DFT results

N12 gives a neutral Cl monovacancy in monoclinic CsRbHOCl [Cm, No. 8] (supercell size: 30 atoms) (remark: doubtful) a net spin moment of the cell of 0.082 μB and a largest spin moment on one atom of 0.002 μB.
vdW-DF-C09 gives a substitutional Sb impurity at the Zn site in monoclinic zinc tungstate [P2/c, No. 13] (1 in every 4 substituted) a net spin moment of the cell of 0.969 μB and a largest spin moment on one atom of 0.249 μB.
optB88-vdW gives Ni substituting for Cu in CaScCuSe3 [Cmcm] (1 in 6) a net spin moment of the cell of 0.988 μB and a largest spin moment on one atom of 0.571 μB.
TASK gives Re substituting for Ca in rock-salt CaO [Fm-3m] (1 in 16) a net spin moment of the cell of 1 μB and a largest spin moment on one atom of 0.968 μB.